crystal  space group  system  method  remark  result
ScNbSi  I4/mmm  -  DFT (PBEsol)  -  softest optical mode frequency at q = 0 (negative if unstable) 143.0 cm-1
Ti$_{4}$In  Immm  -  DFT (PBEsol)  -  K$_{0}$ 115 GPa
SrNiF$_{4}$(010)  Cmc2$_{1}$  7.2 Å thick  HSE06 hybrid DFT  not the ground state  magnetization M 0.33 μ_B/atom
Sr3CaIrO6  R-3c  -  HSE06 hybrid DFT  -  largest single-site spin moment (m$_{max}$) 0.701 μ_B
IrMnO$_{4}$  I4$_{1}$md  -  PBEsol+DMFT  -  maximum dynamically screened moment of a d shell in the paramagnetic state 2.933 μ_B; largest instantaneous d-shell magnetic moment 3.136 μ_B
Bi$_{5}$SbSe$_{2}$Te$_{7}$  P1  iodine incorporated on the selenium sublattice (I$_{Se}$) (next to 6 Bi), 1 out of 4  r2SCAN+D3(BJ)+SOC  doubtful: it includes the strain energy of another functional's geometry  substitution energy E$_{sub}$ 0.07 eV
PVS$_{4}$  C2/m  -  DFT-LDA  -  density of states within about 0.4 eV of the Fermi energy 0.510 states/eV per atom; largest single-site spin moment (m$_{max}$) 0.000 μ_B
LaScC  Pmmn  neutral nitrogen interstitial defect (N$_{i}$), 36-atom supercell  r2SCAN meta-GGA  -  displacement d$_{max}$ of the most displaced host atom 0.315 Å